DFT results

MgHgI2, (11-20)-cut slab, film thickness ~8 Å, plane indexed on the ordered lattice, Br replacing the outermost I atoms | r2SCAN+D3(BJ) | E_vac − E_CBM: 2.93 eV